Simulation summary

With rev-vdW-DF2, we obtain for Ru(cyclo[CH2CHCHCHCHCH]) adsorbed on Ru/Si-terminated CsCl-type RuSi(110) a shortest bond from adsorbate Ru to surface Si of 2.31 Å, a shortest bond from adsorbate Ru to surface Ru of 2.76 Å, a longest Ru-C bond length within the adsorbate of 2.22 Å and a longest C-C bond length within the adsorbate of 1.51 Å.